r²SCAN gives Y3In2Al4 [C2/m, No. 12] a 400–700 nm absorption cross section per volume of a sphere in water in the small-particle limit of 12 μm²/μm³ and a 700–1350 nm absorption cross section per volume of a sphere in water in the small-particle limit of 5.0 μm²/μm³.